antiperovskite AuCa3N; optB88-vdW; min. optical phonon freq. at Γ (imag. as negative): 69.60 cm⁻¹
PtHf2S6 in #164, [11-20] axis strained uniaxially by +2%; HSE06+D3; min. optical phonon freq. at Γ (imag. as negative): 15.71 cm⁻¹
InSc3N2As2 in P3m1; r²SCAN; min. optical phonon freq. at Γ (imag. as negative): 22.25 cm⁻¹
GaIn2Cd3P3Se3 in #8, at 3 GPa; r²SCAN; min. optical phonon freq. at Γ (imag. as negative): 40.34 cm⁻¹
Hf3TiPd2 in P4mm; MACE-MPA-0 (machine-learned potential); min. optical phonon freq. at Γ (imag. as negative): 60.98 cm⁻¹
AlAg2 in #36; MACE-MPA-0 (machine-learned potential); min. optical phonon freq. at Γ (imag. as negative): 53.11 cm⁻¹
PdLaGe2Si in #107; GGA-PBEsol; min. optical phonon freq. at Γ (imag. as negative): 98.83 cm⁻¹
Ba3S2Se in #164; PET-OMat-S (machine-learned potential); min. optical phonon freq. at Γ (imag. as negative): 58.91 cm⁻¹